We ran LDA on triclinic CsFr₃H₄O₄ (P1, no. 1) (remark: doubtful: it includes the strain energy of another functional's geometry) and found that its mixing energy relative to FrHO and CsHO in the Cmc21 structure is 1.085 meV/atom.